defect chalcopyrite CdAl2S4
functional: r2SCAN+rVV10
bulk elastic modulus: 46 GPa
observed: bulk modulus = 44.6 GPa (defect chalcopyrite, second-order Birch-Murnaghan fit, high-pressure X-ray diffraction)

Mg2Nb2CSe2Cl2 (P-3m1)
functional: optB86b-vdW
average volume per atom: 18.1 A^3/atom

TlIn2F7 (Immm)
functional: r2SCAN+rVV10
mass density: 6.28 g/cm³
E_hull (compound itself excluded from the hull): -5 meV atom⁻¹
energy of cohesion: 4.08 eV atom⁻¹

Mg3V2O5 (C2/m), neutral vanadium vacancy defect
functional: r2SCAN+U
vacancy-induced change in total magnetic moment: 1.21 Bohr magnetons